Simulation summary

- CaU2O7 in R-3m: DFT (r2SCAN) principal EFG component V<sub>zz</sub> at the Ca site -0.63 ×10²¹ V/m², η<sub>Q</sub>(Ca) 0.00, magnitude of C<sub>Q</sub>(Ca) 0.620 MHz, highest Ca NQR frequency 0.133 MHz, principal EFG component V<sub>zz</sub> at the U site 14.3 ×10²¹ V/m², η<sub>Q</sub>(U) 0.00
- C<sub>16</sub>H<sub>16</sub>O<sub>2</sub>S in P-1, No. 2: r2SCAN+rVV10 mean Bader atomic volume of carbon 10.1 Å^3, mean Bader atomic volume of hydrogen 6.2 Å^3, mean Bader atomic volume of oxygen 16.8 Å^3, mean Bader atomic volume of sulfur 22.8 Å^3